DFT results

amorphous-phase ZnSnO3, reaction Zn-O + H2 → Zn-H + H-O of one molecule with one Zn-O bond, at one 2 Å bond picked for a low transition state, with the attacked Zn bonded to 4 O, and the leaving O to 1 Zn and 2 Sn at angles of 102° and 117° to the bond, with the molecule beside it, before it reacts; r2SCAN+rVV10 (remark: a learned potential made the glass; other bonds change too); Bader charge on Zn at the site of attack: 1.30 e; net Bader charge on the departing O: -1.32 e; Bader charge on the attacking H atom of the molecule: 0.13 e; net Bader charge on the transferring H: -0.10 e